According to vdW-DF-cx, LaRu4P12 (Im-3) has a magnetic moment per atom of 0.00 Bohr magnetons per atom.
At the rev-vdW-DF2 level, MnPd (Pm-3m) (remark: in its own antiferromagnetic order) shows a magnetic moment per atom of 0.00 Bohr magnetons per atom.
At the rVV10 level, TlCr5Se8 (C2/m) shows a magnetic moment per atom of 0.21 Bohr magnetons per atom.
At the OFR2 level, Ni2ZrAl (Fm-3m) shows a magnetic moment per atom of 0.00 Bohr magnetons per atom.
According to vdW-DF-cx, manganese metagermanate (MnGeO3) (Pbca) (remark: in its own antiferromagnetic order) has a magnetic moment per atom of 0.00 Bohr magnetons per atom.
At the PBE0 level, Nb3Ir (Pm-3n) shows a magnetic moment per atom of 0.00 Bohr magnetons per atom.
According to r2SCANh, GdAg2 (I4/mmm) (remark: in its own antiferromagnetic order) has a magnetic moment per atom of 0.00 Bohr magnetons per atom.
According to r2SCAN+D3, barium manganese fluoride (BaMnF4) (Cmc21) (remark: in its own antiferromagnetic order) has a magnetic moment per atom of 0.00 Bohr magnetons per atom.
According to LDA, Heusler Pd2TiIn has a magnetic moment per atom of 0.00 Bohr magnetons per atom.
At the BEEF-vdW level, hercynite (iron aluminate) (remark: in its own antiferromagnetic order) shows a magnetic moment per atom of 0.00 Bohr magnetons per atom.
At the OFR2 level, fcc Ir (Fm-3m) shows a magnetic moment per atom of 0.00 Bohr magnetons per atom.
At the BLYP level, Co2MnGe (Fm-3m) shows a magnetic moment per atom of 1.25 Bohr magnetons per atom. As measured, it has a saturation moment per atom of 1.27 μB (low temperature compared to Tc, SQUID magnetometry).
According to rev-vdW-DF2, CaFeSi2O6 (C2/c) has a magnetic moment per atom of 0.40 Bohr magnetons per atom.
According to AM05, tetragonal cesium superoxide has a magnetic moment per atom of 0.33 Bohr magnetons per atom.
According to vdW-DF3-opt2, α-cobalt(II) iodide (remark: in its own antiferromagnetic order) has a magnetic moment per atom of 0.00 Bohr magnetons per atom.
According to revPBE, Sm2Mn3Sb4S12 (C2/m) (remark: in its own antiferromagnetic order; 4f moments left out) has a magnetic moment per atom of 0.00 Bohr magnetons per atom.